Simulation summary

Compound & Space group & Case & Theory & Result \\
\hline
GdO4Sb & P2/c & - & PBEsol+U & magnetic moment per atom 1.17 μB/atom \\
Sb2Se5 & C2/m & on the lattice of As2Se5 & rev-vdW-DF2 & mean density of states in a window of roughly ±0.2 eV centred on EF 0.170 states/eV per atom \\
Sc2Cu2Al & P4/mbm & on the lattice of Sc2Cu2In & GGA-PBEsol & reflectance R at λ = 589 nm 59.01 %; real part of the complex refractive index at 589 nm 2.555; extinction coefficient at 589 nm 3.506; real part of the complex refractive index at 193 nm 1.262; extinction coefficient at 193 nm 2.234 \\
TiAl3-type InPd3 & - & -1.5% uniaxial strain along [100] & PET-OMat-S (machine-learned potential) & V/N 16.4 Å³ per atom \\
Zn3CdIr4Rh4Al4 & P-43m & - & r²SCAN & V/N 13.8 Å³ per atom \\
C5H5BrNO4Re & P-1 & at 2 GPa & HSE06+D3(BJ) & computed minimum direct band gap 4.165 eV \\
Co6LiZnGa4 & I4/mmm & +0.5% biaxial strain in the (100) plane & HSE & V/N 11.4 Å³ per atom \\
CsCdIrCl6 & P312 & - & r²SCAN & lowest ω_opt(Γ) (< 0 if imaginary) 44.05 cm-1 \\